Simulation summary

Task: estimate the r2SCAN meta-GGA result for the (10-10) surface of SnCuY3S7 [P6_3] (terminated by half a plane of Cu over S, from the bulk band edges).
Answer: VBM depth below vacuum 5.99 eV

Q: What does HSE06 hybrid DFT give for the (-113) surface of C26H22Bi2Br6S4 [P-1] (terminated by H over H2S, from the bulk band edges)?
A: The VBM depth below vacuum is 6.20 eV.

Q: What does HSE06 hybrid DFT give for the (110) surface of MoCaO4 [I4_1/amd] (terminated by 2 O over CaMo, from the bulk band edges)?
A: The VBM depth below vacuum is 9.00 eV.

Task: estimate the HSE06 hybrid DFT result for the (110) surface of TiBa2Ge2O8 [P4bm] (terminated by half a plane of O over Ti2O2, from the bulk band edges).
Answer: VBM depth below vacuum 8.62 eV

Q: What does HSE06 hybrid DFT give for the (010) surface of CeCsF5 [P2_1/c] (terminated by 2 Cs over 4 F, from the bulk band edges)?
A: The VBM depth below vacuum is 8.03 eV.

Task: estimate the r2SCAN meta-GGA result for the (010) surface of PdO2 [Pnnm] (terminated by half a plane of O over Pd, 2 O and Pd, from the bulk band edges).
Answer: VBM depth below vacuum 7.85 eV

Task: estimate the HSE06 hybrid DFT result for the (10-10) surface of In2CaP2 [P6_3/mmc] (terminated by In (out of InP) over P (out of InP) and Ca, from the bulk band edges).
Answer: VBM depth below vacuum 3.09 eV

Q: What does r2SCAN meta-GGA give for the (110) surface of HfSi2O6 [C2/c] (ending in O over HfO, from the bulk band edges)?
A: The VBM depth below vacuum is 7.48 eV.

Q: What does r2SCAN meta-GGA give for the (10-10) surface of MgSr2H6 [P-3m1] (terminated by H over Sr, from the bulk band edges)?
A: The VBM depth below vacuum is 3.22 eV.

Task: estimate the HSE06 hybrid DFT result for the (11-20) surface of RhBa4O6 [R-3c] (terminated by 2 Ba over 2 O, from the bulk band edges).
Answer: VBM depth below vacuum 3.21 eV

Task: estimate the r2SCAN+rVV10 result for the (010) surface of AgCdInS3 [Cm] (ending in AgCdInS3 over AgCdInS3, from the bulk band edges).
Answer: VBM depth below vacuum 5.64 eV

Task: estimate the HSE06 hybrid DFT result for the (110) surface of LaGaTiO5 [C2/c] (ending in O over LaGaO, from the bulk band edges).
Answer: VBM depth below vacuum 7.66 eV